monoclinic hafnia, Sc–Li complex (Sc_Hf–Li_i) by HSE (remark: some electrons of Sc_Hf–Li_i(-1) may be the host's own) -> net magnetic moment of the defect with charge -1 1 μ_B
alpha-Al2O3 in R-3c, Ca on Al's site next to interstitial Cu by HSE -> net magnetic moment of the defect with charge +2 2 μ_B, net magnetic moment of the defect with charge +1 1 μ_B, net magnetic moment of the defect with charge 0 0 μ_B
4H-silicon carbide in P63mc, Be–Mg complex (BeSi–MgSi) by HSE (remark: Be_Si–Mg_Si(-4) may not be converged) -> net magnetic moment of the defect with charge -4 0 μ_B